Computed values

crystal & symmetry & case & theory & result \\
\hline
xenotime-type DyAsO4 & - & - & PBEsol & largest atomic spin magnetic moment 4.851 μ_B; density of states N(E) averaged over approximately EF ± 0.4 eV 0.942 states/eV per atom; spin polarization near the Fermi level -100 % \\
ZrMnGaC & P-6m2 & - & PBEsol & formation enthalpy -0.40 eV per atom \\
Au2Zn3Cu3 & Pmmn & 2/2 superlattice & r2SCAN & V/N 13.9 Å³ per atom \\
Cs3CuAgI & Pmma & 2/2 superlattice & r2SCAN & mass density 4.287 g/cm^3; mean nearest-neighbour distance 3.570 angstrom; cell length a 6.476 angstrom; b-axis lattice constant 12.93 angstrom; unit-cell parameter c 12.90 angstrom; average nearest-neighbor distance for copper atoms 2.484 angstrom \\